* [Co(C2H3O2)3(H2O)3]⁻(aq), octahedral, quartet, ligand bound by 3 carboxyl O; ligand, in any protonation state: acetate: ωB97M-V/SMD//B3LYP-D4 with no outer waters Co–O(carboxy) WBI 0.18, Wiberg bond index (WBI) of the Co–water bond 0.15